According to RPBE//r2SCAN+rVV10, the reaction Mo(PhEt)2 → C16H19Mo* + H* (by C-H scission; Mo(PhEt)2 = bis(ethylbenzene)molybdenum) on bare Ru(0001) surface (supercell area of 1.01 nm²) (remark: r2SCAN+rVV10 missed its lab check on barriers; a structure isn't fully relaxed; crowded by its periodic images) has an energy of the transition state with respect to the separated reactants of 0.78 eV.
At the HSE06-D3(BJ)//r2SCAN+rVV10 level, the reaction O-H* + Ru(acac)3 → O-Ru(acac)2* + Hacac (Ru(acac)3 = tris(acetylacetonato)ruthenium) at a full inhibitor layer of bis(dimethylamino)dimethylsilane (bound by SiMe2(NMe2)2 + H* → SiC4H12N* + C2H7N; 2.1 per nm²), less one molecule per cell, on amorphous SiO2 with 4.1 OH/nm² (supercell area of 1.45 nm²) (remark: not checked against measurements; one patch of a glass that a learned potential made; the reference layer relaxed to a lower form; the slab has a lower form) shows an energy of the transition state with respect to the separated reactants of 0.00 eV, a barrier height measured from the adsorbed state of 1.33 eV, a ΔE, separated reactants → adsorbed products of -0.57 eV and a ΔEr for non-interacting reactants going to non-interacting products of 0.50 eV.
At the HSE06-D3(BJ)//r2SCAN+rVV10 level, the reaction Mo(CO)6 → Mo(CO)5* + CO at a full inhibitor layer of butylamine (bound by BuNH2 → C4H11N*; 1.7 per nm²) on a-Si3N4 with 4.3 NH2/nm² and 4.3 NH/nm² (supercell area of 1.16 nm²) (remark: not checked against measurements; its edge-sharing tetrahedra may be unusually reactive; one patch of a glass that a learned potential made; the reference layer relaxed to a lower form; the slab has a lower form) shows an energy of the transition state with respect to the separated reactants of 0.45 eV, a barrier height measured from the adsorbed state of 1.09 eV, a ΔETS, inhibited minus uninhibited surface, each at its best site of -0.04 eV, a ΔE, separated reactants → adsorbed products of -0.40 eV and a ΔEr for non-interacting reactants going to non-interacting products of -0.15 eV.
At the HSE06-D3(BJ)//r2SCAN+rVV10 level, the reaction [C4H10O3Si]H* + MoCl5 → [C4H10O3Si]MoCl4* + HCl at a full inhibitor layer of butyltrihydroxysilane (bound by Si(nBu)(OH)3 + OH* → SiC4H11O3* + H2O; 3.6 per nm²), less one molecule per cell, on amorphous Al2O3 with 7.2 OH per nm² (1.11 nm² cell) (remark: not checked against measurements; one patch of a glass that a learned potential made; the reference layer relaxed to a lower form; the slab has a lower form) shows an energy of the transition state with respect to the separated reactants of -0.43 eV, a barrier height measured from the adsorbed state of 0.96 eV and a ΔEr for non-interacting reactants going to non-interacting products of -1.01 eV.
According to rev-vdW-DF2//r2SCAN+rVV10, the reaction SiH(NMe2)3 → Si(NMe2)3* + H* (SiH(NMe2)3 = tris(dimethylamino)silane) at a full inhibitor layer of aniline (bound by aniline → C6H6N* + ½ H2; 2.0 per nm²), less one molecule per cell, on bare W(110) surface (supercell area of 1.48 nm²) (remark: not checked against measurements; from a constrained structure, not a true saddle) has an energy of the transition state with respect to the separated reactants of -2.19 eV.
According to r2SCAN+rVV10, the reaction Hf-O + NH3 → Hf-NH2 + H-O of one molecule with one Hf-O bond in glassy HfO2 (for one 3.55 Å bond chosen for a low-energy transition state, attacked Hf bonded to 6 O, leaving O bonded to 3 Hf at 85°, 95° and 126° to that bond) (remark: barely checked against measurements; a learned potential made the glass; other bonds change too; probably about 0.2 eV too low, to judge by coupled cluster on molecules; the search is unsure in glasses with a metal; the attacked bond doesn't fully break; counted from a lower form of the glass) has a TS energy (relative to the isolated molecule and bare glass) of 0.60 eV.